| formula | case | theory | remark | segregation energy relative to a substitutional site in bulk Al (negative = favorable segregation) [eV] |
|---|---|---|---|---|
| Ni solute atom at the Σ3 (111) symmetric tilt grain boundary about [1-10] in fcc Al | lowest-energy interstitial site, one solute atom per 0.83 nm² | DFT (r2SCAN) | this method missed its lab check; may depend on the cell's size | 1.11 |